DFT results

[PBE] Fe₇Co (space group Im3̄m), substitutional Mn impurity at the Co site, substitution level 1/4: energy of substitution = 0.60 eV
[PBEsol] ScAlN₂ (space group Cm), substitutional Cd impurity at the Al site, +1.5% biaxial strain in the (101̄0) plane (cubic {211}), 1 in 9 substituted: energy of substitution = 4.49 eV
[TPSS] diamond cubic Si (space group Fd-3m), Sb substituting for Si, 1 in 54 (remark: doubtful: it includes the strain energy of another functional's geometry): energy of substitution = 1.07 eV
[SCAN] Al₂NP (space group P3m1), substitutional Ge impurity at the P site, substitution level 1/9 (remark: doubtful: it includes the strain energy of another functional's geometry): energy of substitution = 2.55 eV